Calculated properties

| Compound | Symmetry | Functional | Second-order elastic constant C44 [GPa] | Second-order elastic constant C55 [GPa] | Second-order elastic constant C66 [GPa] |
|---|---|---|---|---|---|
| Ba2MnS3 | Pnma | r²SCAN+rVV10 | 27.4 | 28.3 | 35.0 |